- amorphous SiO2 with 4.1 OH per nm², band of the symmetric Si-O stretch of OH bonded to Si (one mode per cell) at the reacting site before the step O-H* + (O)2Hf(C5H5)(NMe2)* → (O)3Hf(C5H5)* + HNMe2 (earlier: HfCp(NMe2)3 binds at O-H and loses NMe2 as HNMe2, then the grafted group loses NMe2 as HNMe2 to another O-H), 1.5 nm² cell: DFT-PBEsol (remark: such values missed their lab check in r2SCAN+rVV10; one small patch, and a learned potential made the glass) wave number (harmonic) 878 1/cm
- amorphous In-Ga-Zn oxide (In:Ga:Zn = 2:1:1), Ga atom (neighbours O at 1.82, 1.82 and 1.94 Å; H at 1.63 Å; nearest metal In at 3.10 Å; 1.63 Å from the defect) at an O vacancy holding one H (charge +1; as H on metal; the missing O was bonded to 1 In and 2 Ga; nearest metals Ga at 1.7 Å, Ga at 2.2 Å, In at 2.3 Å, In at 3.0 Å and Zn at 3.4 Å): LAK on r2SCAN geometries (remark: such values missed their lab check; a learned potential made the glass; the sign means little, as η is near 1) ⁷¹Ga quadrupolar coupling constant C_Q -20.5 MHz, asymmetry parameter η of the electric field gradient tensor 0.96